First-principles data

HSE06 predicts that wurtz-stannite CdLi$_2$GeO$_4$ has a theoretical band gap of 4.18 eV.